First-principles data

GeO₄Tc in P2₁/c, no. 14 by DFT-r2SCAN -> largest atomic moment 1.27 μB, magnetisation 0.00 T, lead of parallel spins over the best other order -209 meV per magnetic atom
CaMnO(SeO3) in P-1 by r2SCAN+U -> largest atomic moment 4.10 μB, magnetisation 0.00 T, lead of parallel spins over the best other order -90 meV per magnetic atom
NiPd2 in Immm by DFT-r2SCAN -> largest atomic moment 1.13 μB, magnetisation 0.45 T, size of the spin polarisation at Fermi level 68 %, lead of parallel spins over the best other order 61 meV per magnetic atom
IrMn₄OsPd₄ in Amm2, no. 38 by DFT-r2SCAN (remark: the magnetic order is undecided) -> largest atomic moment 3.87 μB, magnetisation 0.06 T, size of the spin polarisation at Fermi level 18 %, lead of parallel spins over the best other order -197 meV per magnetic atom
B₈CrMoTi₂ in R3m, no. 160 by DFT-r2SCAN -> largest atomic moment 0.96 μB, magnetisation 0.00 T, size of the spin polarisation at Fermi level 0.00 %, lead of parallel spins over the best other order -31 meV per magnetic atom
Al₃N₅NiSi in Pbam, no. 55 by DFT-r2SCAN (remark: the magnetic order is undecided) -> largest atomic moment 1.25 μB, magnetisation 0.11 T, size of the spin polarisation at Fermi level 99 %, lead of parallel spins over the best other order 0.0 meV per magnetic atom
Cu₇Fe₁₀O₂₄Tc in C2/m, no. 12 by DFT-r2SCAN -> largest atomic moment 3.80 μB, magnetisation 0.00 T, lead of parallel spins over the best other order -172 meV per magnetic atom
Fe₃O₈Sr₂Y in P4/mmm, no. 123 by r2SCAN+U -> largest atomic moment 3.83 μB, magnetisation 0.00 T, lead of parallel spins over the best other order -279 meV per magnetic atom
B₃Zr₇ in R-3m, no. 166 by DFT-r2SCAN -> largest atomic moment 0.23 μB, magnetisation 0.01 T, size of the spin polarisation at Fermi level 7 %
Ba4CuN3 in P-1 by DFT-r2SCAN -> largest atomic moment 0.21 μB, magnetisation 0.00 T, lead of parallel spins over the best other order -78 meV per magnetic atom
FeNb₂O₇ in P-1, no. 2 by r2SCAN+U+rVV10 -> largest atomic moment 3.89 μB, magnetisation 0.04 T, lead of parallel spins over the best other order -81 meV per magnetic atom
CuFeO₃Sr in Cmce, no. 64 by r2SCAN+U -> largest atomic moment 3.66 μB, magnetisation 0.00 T, lead of parallel spins over the best other order -108.3 meV per magnetic atom
CaSc2Ni in Pmc21 by DFT-r2SCAN -> largest atomic moment 0.07 μB, magnetisation 0.01 T, size of the spin polarisation at Fermi level 2 %
LiMnP in R-3m, no. 166 by DFT-r2SCAN -> largest atomic moment 3.88 μB, magnetisation 0.00 T, lead of parallel spins over the best other order -400 meV per magnetic atom
Ni₄O₁₅Sr₈ in C2/m, no. 12 by DFT-r2SCAN -> largest atomic moment 0.64 μB, magnetisation 0.00 T, size of the spin polarisation at Fermi level 0.00 %, lead of parallel spins over the best other order -38.4 meV per magnetic atom
Pd₃Si₃Ti in P-62m, no. 189 by DFT-r2SCAN (remark: the magnetic order is undecided) -> largest atomic moment 0.28 μB, magnetisation 0.04 T, size of the spin polarisation at Fermi level 0.00 %, lead of parallel spins over the best other order 0.0 meV per magnetic atom